Formula  Symmetry  Functional  Incompressibility [GPa]
BeZn4S4Se  Imm2  PET-OMat-S (machine-learned potential)  70
MgSr2Se3  Immm  PET-MAD-S 1.6 (machine-learned potential)  50
RuV2TiN4  P-3m1  GGA-PBEsol  336
Hg3S2Se  Imm2  LDA  62
AuAlS2  P63/mmc  PBEsol+D3(BJ)  93
Ag2CdSnBr6  R3  PET-MAD-S 1.6 (machine-learned potential)  34
GaIn3Au2Ti2  Fmmm  GGA-PBEsol  116
Zn3CdO4  Pm-3m  GGA-PBEsol  172
AgRh2V  Ama2  GGA-PBEsol  223
RbCdInCl6  P312  GGA-PBEsol  16
MoTiS3Te  P3m1  rVV10  51
Ca4N2HI  R-3m  LDA  62
CuIrRuW  Pmmm  GGA-PBEsol  306
SnBa6GeO2  Fm-3m  AM05  39
Bi3HfHgLa  P2_1/m  GGA-PBEsol  60
Au4Nb  C2/m  SevenNet-l3i5 (machine-learned potential)  150
Cr2Ta3  I4/mmm  GGA-PBEsol  228
Nowotny–Juza CdLiP  -  PET-OMAD-S (machine-learned potential)  59
GaRuMg  I4mm  r²SCAN  99
Al3InP3Sb  P3m1  HSE  74
Ti2TaPd  P4/mmm  MACE-MPA-0 (machine-learned potential)  157
Cu2C4N2H4IBr  P1  PET-MAD-S 1.6+D3(BJ) (machine-learned potential)  16
FeMn2V3  P4/mmm  GGA-PBEsol  259
Ga4Te3Se  Pm  PET-OMAD-S+D3(BJ) (machine-learned potential)  35